When rhombohedral CaSi2 (calcium disilicide) (R-3m, no. 166) (0.2 at% Si above stoichiometry) is calculated with PBEsol + dilute-defect thermodynamics (remark: the same calculation in r2SCAN missed its lab check on diffusion in compounds; a lower path may exist; may not be converged with the cell's size), the Q_eff ∥ c (300 °C, Ca antisite-vacancy pair, formation + migration) is 8.93 eV.